Computed values

At the r2SCAN meta-GGA level, Y2HfGeO7 (space group Cm) (at 5 GPa) shows a largest Ge–ligand distance in the first coordination shell of 1.927 Å and a relative volume variation of -3.631 %.

At the DFT (PBE) level, TiTa2Nb2N5 (space group C2/m) (+0.5% isotropic strain within the (001) plane) shows a density of states within about 0.2 eV of the Fermi energy of 0.364 states/eV per atom, a strain energy per atom of 0.901 meV atom⁻¹ and an average in-plane stress (tensile positive) of 2.921 GPa.

At the PET-MAD-S 1.6+D3(BJ) (machine-learned potential) level, antimony(III) telluride (space group R-3m) shows a wavenumber of the lowest-lying optical phonon at the Brillouin zone centre (negative if imaginary) of 51.59 cm-1.

According to DFT (PBEsol), CaLa2FeO6 (space group R-3) (+1% [0001] uniaxial strain) has a highest spin moment of any atom of 1.731 μ_B, a strain energy per atom of 0.631 meV atom⁻¹ and a σ (uniaxial, tension positive) of 1.698 GPa.